First-principles data

formula & case & functional & remark & result \\
\hline
the gas-phase protolysis BBr3 + (CH3)2NNH2 → BBr2NHN(CH3)2 + HBr & - & PW6B95-D3(BJ)//ωB97X-D3(BJ) & - & ΔrH(298 K) -70.9 kJ mol⁻¹ \\
abstraction reaction SnCl₄ + GeH₃ → SnCl₃ + GeH₃Cl in the gas phase & - & PBE0-D3(BJ)//ωB97X-D3(BJ) & - & ΔrH(298 K) -65.7 kJ mol⁻¹ \\
gas-phase conversion of Hf(NH₂)₃I to Hf(NH₂)₄ via protonolysis by NH₃ with release of HI & - & PBE0-D3(BJ)//ωB97X-D3(BJ) & the same calculation in ωB97M-V missed its lab check on transition metals' reaction enthalpies & ΔrH(298 K) 104.4 kJ mol⁻¹ \\
the gas-phase ligand exchange Ti(CH3)Cl3 + AlCl3 → TiCl4 + Al(CH3)Cl2 & - & ωB97M-V//ωB97X-D3(BJ) & not checked against measurements & ΔrH(298 K) -10.4 kJ mol⁻¹; reaction Gibbs energy ΔrG at 100 °C and 1 bar -10.6 kJ mol⁻¹; reaction Gibbs energy ΔrG at 200 °C and 1 bar -10.2 kJ mol⁻¹; reaction Gibbs energy ΔrG at 300 °C and 1 bar -9.6 kJ mol⁻¹; reaction Gibbs energy ΔrG at 400 °C and 1 bar -9.0 kJ mol⁻¹ \\
gas-phase ligand exchange between SiH₃N(CH₃)₂ and SiF₄ to form SiH₂FN(CH₃)₂ and SiHF₃ & - & PW6B95-D3(BJ)//ωB97X-D3(BJ) & not checked against measurements & ΔrH(298 K) -15.3 kJ mol⁻¹ \\
protolytic ligand substitution of HfF₄(g) with CH₃CH(CH₃)OH(g) that produces Hf(CH₃CH(CH₃)O)F₃(g) and releases HF(g) & - & ωB97M-V//ωB97X-D3(BJ) & this method missed its lab check on transition metals' reaction enthalpies & ΔrH(298 K) 27.0 kJ mol⁻¹; reaction Gibbs energy ΔrG at 100 °C and 1 bar 30.2 kJ mol⁻¹; reaction Gibbs energy ΔrG at 200 °C and 1 bar 32.0 kJ mol⁻¹; reaction Gibbs energy ΔrG at 300 °C and 1 bar 33.8 kJ mol⁻¹; reaction Gibbs energy ΔrG at 400 °C and 1 bar 35.8 kJ mol⁻¹ \\
gas-phase ligand exchange Cu(P(CH3)3)(acac) + AlCl3 → Cu(P(CH3)3)Cl + Al(acac)Cl2 & acac: acetylacetonate & ωB97M-V//ωB97X-D3(BJ) & not checked against measurements & ΔrH(298 K) -184.0 kJ mol⁻¹; reaction Gibbs energy ΔrG at 100 °C and 1 bar -176.2 kJ mol⁻¹; reaction Gibbs energy ΔrG at 200 °C and 1 bar -174.2 kJ mol⁻¹; reaction Gibbs energy ΔrG at 300 °C and 1 bar -172.1 kJ mol⁻¹; reaction Gibbs energy ΔrG at 400 °C and 1 bar -170.1 kJ mol⁻¹ \\
protolytic ligand substitution of HfF₄(g) with (CH₃)₃CNH₂(g) that produces Hf((CH₃)₃CNH)F₃(g) and releases HF(g) & - & PBE0-D3(BJ)//ωB97X-D3(BJ) & the same calculation in ωB97M-V missed its lab check on transition metals' reaction enthalpies & ΔrH(298 K) 92.9 kJ mol⁻¹ \\
the gas-phase abstraction Al(CH3)2Cl + CF3 → Al(CH2)(CH3)Cl + CHF3 & - & r2SCAN-D4//ωB97X-D3(BJ) & - & ΔrH(298 K) -23.6 kJ mol⁻¹ \\
the gas-phase ligand exchange SiF4 + SiH(CH3)3 → SiHF3 + SiF(CH3)3 & - & ωB97M-V//ωB97X-D3(BJ) & not checked against measurements & ΔrH(298 K) -12.7 kJ mol⁻¹; reaction Gibbs energy ΔrG at 100 °C and 1 bar -18.4 kJ mol⁻¹; reaction Gibbs energy ΔrG at 200 °C and 1 bar -19.8 kJ mol⁻¹; reaction Gibbs energy ΔrG at 300 °C and 1 bar -21.3 kJ mol⁻¹; reaction Gibbs energy ΔrG at 400 °C and 1 bar -22.8 kJ mol⁻¹ \\
abstraction reaction SnCl₂ + GeH₃ → SnCl + GeH₃Cl in the gas phase & - & ωB97M-V//ωB97X-D3(BJ) & - & ΔrH(298 K) -12.0 kJ mol⁻¹; reaction Gibbs energy ΔrG at 100 °C and 1 bar -5.6 kJ mol⁻¹; reaction Gibbs energy ΔrG at 200 °C and 1 bar -3.9 kJ mol⁻¹; reaction Gibbs energy ΔrG at 300 °C and 1 bar -2.2 kJ mol⁻¹; reaction Gibbs energy ΔrG at 400 °C and 1 bar -0.5 kJ mol⁻¹ \\
the gas-phase protolysis Ru(acac)2(CO)2 + CH3CH(CH3)OH → Ru(CH3CH(CH3)O)(acac)(CO)2 + Hacac & Hacac: acetylacetone (enol), acac: acetylacetonate & r2SCAN-D4//ωB97X-D3(BJ) & the same calculation in ωB97M-V missed its lab check on transition metals' reaction enthalpies & ΔrH(298 K) 125.8 kJ mol⁻¹ \\
gas-phase oxidative addition Ir(MeCp) + HBr → IrH(MeCp)Br & - & r2SCAN-D4//ωB97X-D3(BJ) & the same calculation in ωB97M-V missed its lab check on transition metals' reaction enthalpies; strong spin-orbit coupling is left out & ΔrH(298 K) -373.0 kJ mol⁻¹ \\
vapor-phase conversion of Nb(CH₃O)₅ to Nb(N(CH₃)₂)(CH₃O)₄ by ligand exchange with SiH₃N(CH₃)₂ (byproduct SiH₃OCH₃) & - & PW6B95-D3(BJ)//ωB97X-D3(BJ) & not checked against measurements & ΔrH(298 K) 5.7 kJ mol⁻¹ \\
abstraction reaction RuF₅ + GeH₃ → RuF₄ + GeH₃F in the gas phase & - & PBE0-D3(BJ)//ωB97X-D3(BJ) & the same calculation in ωB97M-V missed its lab check on transition metals' reaction enthalpies & ΔrH(298 K) -269.6 kJ mol⁻¹ \\
gas-phase oxygen transfer Rh(hfac)(CO) + N2O → RhO(hfac)(CO) + N2 & hfac: hexafluoroacetylacetonate & PW6B95-D3(BJ)//ωB97X-D3(BJ) & the same calculation in ωB97M-V missed its lab check on transition metals' reaction enthalpies & ΔrH(298 K) -125.5 kJ mol⁻¹ \\
gas-phase conversion of SiHCl₂OCH₃ to SiCl₂(OCH₃)₂ via protonolysis by CH₃OH with release of H₂ & - & PBE0-D3(BJ)//ωB97X-D3(BJ) & - & ΔrH(298 K) -98.6 kJ mol⁻¹ \\
the gas-phase protolysis Ga(CH3O)2(CH3) + CH3OH → Ga(CH3O)3 + CH4 & - & r2SCAN-D4//ωB97X-D3(BJ) & - & ΔrH(298 K) -54.8 kJ mol⁻¹ \\
gas-phase conversion of PtH₃F₃ to PtH₄F₂ via protonolysis by H₂ with release of HF & - & CCSD(T)//ωB97X-D3(BJ) & the same calculation in ωB97M-V missed its lab check on transition metals' reaction enthalpies; a species has a lower, rearranged form; strong spin-orbit coupling is left out; a species is a high-lying triplet, not what would really form & ΔrH(298 K) -127.5 kJ mol⁻¹ \\
the gas-phase reaction Hf(CH3O)(MeCp)2(CH3) + cyclo[OSiH2OSiH2OSiH2] → Hf(OSiH2OSiH2OSiH2(cyclo[C(CH3)CHCHCHCH]))(CH3O)(MeCp)(CH3) & second reactant: a molecular model of a siloxane ring of three Si; surface modeled: silica & r2SCAN-D4//ωB97X-D3(BJ) & not checked against measurements & ΔrH(298 K) 34.9 kJ mol⁻¹ \\
homogeneous gas-phase silylation step SiH₂I₂ + Si₂Cl₆ → SiH₂ISiCl₃ + SiCl₃I & - & CCSD(T)//ωB97X-D3(BJ) & not checked against measurements & ΔrH(298 K) 1.7 kJ mol⁻¹ \\
gas-phase ligand exchange Sc(Me-amd)Cp2 + BH3 → ScHCp2 + BH2N(C(CH3)(NCH3))(CH3) & Me-amd: N,N'-dimethylacetamidinate & PW6B95-D3(BJ)//ωB97X-D3(BJ) & not checked against measurements & ΔrH(298 K) 46.4 kJ mol⁻¹ \\
abstraction reaction Al(C₂H₅)₃ + CF₃ → Al(CH₃CH)(C₂H₅)₂ + CHF₃ in the gas phase & - & r2SCAN-D4//ωB97X-D3(BJ) & - & ΔrH(298 K) -53.9 kJ mol⁻¹ \\
gas-phase ligand exchange between ZnCl₂ and SiH₂I₂ to form ZnClI and SiH₂ClI & - & PBE0-D3(BJ)//ωB97X-D3(BJ) & not checked against measurements & ΔrH(298 K) -35.3 kJ mol⁻¹ \\
the gas-phase abstraction SiH(CH3)3 + CH3 → SiH(CH2)(CH3)2 + CH4 & - & PBE0-D3(BJ)//ωB97X-D3(BJ) & - & ΔrH(298 K) -15.2 kJ mol⁻¹ \\
gas-phase ligand exchange between TaH₃Br₂ and AlH₃ to form TaH₄Br and AlH₂Br & - & r2SCAN-D4//ωB97X-D3(BJ) & not checked against measurements & ΔrH(298 K) 46.5 kJ mol⁻¹ \\
gas-phase ligand exchange NiH(tmeda)Cl + SiH4 → NiH2(tmeda) + SiH3Cl & tmeda: tetramethylethylenediamine & ωB97M-V//ωB97X-D3(BJ) & not checked against measurements; a ground state's spin is unsure & ΔrH(298 K) 61.2 kJ mol⁻¹; reaction Gibbs energy ΔrG at 100 °C and 1 bar 63.2 kJ mol⁻¹; reaction Gibbs energy ΔrG at 200 °C and 1 bar 63.4 kJ mol⁻¹; reaction Gibbs energy ΔrG at 300 °C and 1 bar 63.6 kJ mol⁻¹; reaction Gibbs energy ΔrG at 400 °C and 1 bar 63.8 kJ mol⁻¹ \\
the gas-phase ligand exchange NbBr5 + SiH2I2 → NbBr4I + SiH2BrI & - & PBE0-D3(BJ)//ωB97X-D3(BJ) & not checked against measurements & ΔrH(298 K) -2.1 kJ mol⁻¹ \\
gas-phase ligand exchange between WO(CH₃)₃F and Al(CH₃)₃ to form WO(CH₃)₄ and Al(CH₃)₂F & - & ωB97M-V//ωB97X-D3(BJ) & not checked against measurements & ΔrH(298 K) -10.4 kJ mol⁻¹; reaction Gibbs energy ΔrG at 100 °C and 1 bar -9.0 kJ mol⁻¹; reaction Gibbs energy ΔrG at 200 °C and 1 bar -9.1 kJ mol⁻¹; reaction Gibbs energy ΔrG at 300 °C and 1 bar -9.3 kJ mol⁻¹; reaction Gibbs energy ΔrG at 400 °C and 1 bar -9.6 kJ mol⁻¹ \\
vapor-phase conversion of IrCl(CO)₃ to Ir(N(CH₃)₂)(CO)₃ by ligand exchange with SiH₃N(CH₃)₂ (byproduct SiH₃Cl) & - & PBE0-D3(BJ)//ωB97X-D3(BJ) & not checked against measurements & ΔrH(298 K) 46.6 kJ mol⁻¹ \\
gas-phase conversion of SiBr₄ to SiBr₃SCH₃ via protonolysis by CH₃SH with release of HBr & - & PBE0-D3(BJ)//ωB97X-D3(BJ) & - & ΔrH(298 K) 11.3 kJ mol⁻¹ \\
the gas-phase protolysis SiHClF2 + HF → SiHF3 + HCl & - & ωB97M-V//ωB97X-D3(BJ) & - & ΔrH(298 K) -56.4 kJ mol⁻¹; reaction Gibbs energy ΔrG at 100 °C and 1 bar -53.4 kJ mol⁻¹; reaction Gibbs energy ΔrG at 200 °C and 1 bar -52.5 kJ mol⁻¹; reaction Gibbs energy ΔrG at 300 °C and 1 bar -51.5 kJ mol⁻¹; reaction Gibbs energy ΔrG at 400 °C and 1 bar -50.5 kJ mol⁻¹ \\